DFT results

Q: What does RPBE//r2SCAN+rVV10 give for the reaction PH2C(CH3)3(g) → PH2* + C(CH3)3* (dissociative adsorption; PH2 goes to the Ge rest atom and C(CH3)3 to the Ge adatom) at an adatom and the nearest rest atom (bare Ge and bare Ge) on clean Ge(111)-2×2 with adatoms (1.66 nm² cell) (remark: r2SCAN+rVV10 missed its lab check on barriers; other bonds change too)?
A: The reverse barrier is 1.58 eV.

Task: estimate the optB88-vdW//rev-vdW-DF2 result for the reaction 1/4 [Al(CH3)2Cl]2(g) + 1/4 [CuCl]4(g) → Cu(s) + 1/2 AlCl3(g) + CH3(g) (remark: this method missed its lab check, putting depositions too far uphill).
Answer: electronic reaction energy 1.07 eV, reaction free energy with each gas at 1 bar (200 °C) 0.34 eV, reaction free energy with each gas at 1 bar (300 °C) 0.21 eV and reaction free energy with each gas at 1 bar (400 °C) 0.09 eV

Q: What does r²SCAN give for an O atom (bonded to 1 In, 1 Ga and 1 Zn; 3.29 Å from the defect) at an O vacancy (charge 0; the missing O was bonded to 2 In and 1 Ga; nearest metals In at 1.5 Å, Ga at 1.7 Å, Zn at 2.5 Å, In at 2.7 Å and Ga at 3.0 Å) in low-density a-InGaZnO4 (ρ = 4.75 g/cm³) (remark: not checked against measurements; a learned potential made the glass; includes a lasting rearrangement of the glass; with the core hole its sign may differ)?
A: The initial-state O 1s binding-energy shift (relative to its element's mean in the defect-free film) is -0.01 eV and the initial-state O 1s binding-energy shift (relative to the same atom without the defect) is -0.20 eV.

Q: What does HSE06 give for P on Si's site next to Si on Hf's site in HfSiO4 (I41/amd) (charge 0, spin 1/2, about C1 symmetry, nucleus: P with 4 O at 1.50 to 1.57 Å, part of the defect, 3.39 Å from the atom with the most spin) (remark: the isotropic part lacks core polarization)?
A: The principal ³¹P hyperfine value (smallest in size) is -1.94 MHz, the principal ³¹P hyperfine value (middle in size) is -2.02 MHz and the principal ³¹P hyperfine value (largest in size) is 3.74 MHz.